Calculated properties

Q: What does transition-state theory on rev-vdW-DF2//r2SCAN+rVV10 (no better than guessing on published processes) give for the initial uptake of MoOCl4 after the inhibitor acetylacetone (enol) (100 Pa; a full layer wherever it stays) on bare Mo(110) versus amorphous SiO2 with 4.1 OH per nm² (precursor at 10 Pa) (remark: this method missed its lab check on sticking probabilities; first steps on ideal surfaces, not a film's selectivity; one patch of a glass that a learned potential made; the limits are for a further step that takes 1 s or no time; the slab has a lower form; this approach missed its lab check on selectivity; uptake on Mo(110) may be too high)?
A: The lower bound on log10(r_uptake on Mo(110) / r_uptake on SiO2) at 250 °C is -3.6, the lower bound on log10(r_uptake on Mo(110) / r_uptake on SiO2) at 400 °C is -5.7, the lower bound on log10(r_uptake on Mo(110) / r_uptake on SiO2) at 550 °C is -7.0, the orders of magnitude by which uptake on Mo(110) is faster than on SiO2 at 250 °C, upper limit is 2.3, the orders of magnitude by which uptake on Mo(110) is faster than on SiO2 at 400 °C, upper limit is 1.6 and the orders of magnitude by which uptake on Mo(110) is faster than on SiO2 at 550 °C, upper limit is 1.4.